| crystal | case | functional | remark | highest harmonic wavenumber of H [cm-1] | net atomic charge of H from Bader analysis [e] |
|---|---|---|---|---|---|
| H interstitial in amorphous In-Sn-Zn-O (In:Sn:Zn = 4:1:1) | charge -1, H coordinated by 2 In (1.86 Å, 2.03 Å), nearest-neighbour O of H at 2.56 Å | r²SCAN | a learned potential made the glass; this method's wavenumbers just missed their lab check | 1380 | -0.45 |
| H interstitial in amorphous In-Ga-Sn-O (In:Ga:Sn = 1:1:1) | charge state -1, H bonded to Sn (1.84 Å) and Ga (1.93 Å), closest O 2.38 Å away from H | r²SCAN | a learned potential made the glass; this method's wavenumbers just missed their lab check | 1506 | -0.44 |
| an O vacancy holding one H in amorphous In-W oxide (In:W = 5:1) | charge -1, with H bonded to In at 2.03 Å, In at 2.09 Å, In at 2.32 Å, and 2.51 Å from the nearest O | r²SCAN | a learned potential made the glass; this method's wavenumbers just missed their lab check | 1090 | -0.54 |
| an O vacancy holding one H in amorphous In-Ge oxide (In:Ge = 5:1) | charge +1, with H bonded to In at 1.88 Å, In at 1.99 Å, and 2.68 Å from the nearest O | r²SCAN | a learned potential made the glass; this method's wavenumbers just missed their lab check | 1372 | -0.45 |
| hydrogen interstitial (H_i) in amorphous Sn-Zn oxide with Sn:Zn = 1:1 | charge -1, H coordinated by 2 Zn (1.63 Å, 1.78 Å), nearest-neighbour O of H at 2.58 Å | r²SCAN | a learned potential made the glass; this method's wavenumbers just missed their lab check | 1537 | -0.40 |